DFT results

| formula | space group | case | method | calculated optical absorption edge minus bandgap [eV] | variation of the optical absorption onset with polarisation [eV] | optical absorption coefficient α at 589 nm [per μm] | maximum theoretical power conversion efficiency (PCE) of a solar absorber layer 500 nm thick [%] | real refractive index (589 nm) | Δn(589 nm) |
|---|---|---|---|---|---|---|---|---|---|
| Li2BeO2 | P-3m1, No. 164 | gap: HSE06, wavelength: 589, thickness: 500 | an independent-particle absorption spectrum (r²SCAN+rVV10, shifted to HSE06's gap) | 0.01 | 0.30 | 0.00 | 0.0 | 1.75 | 0.030 |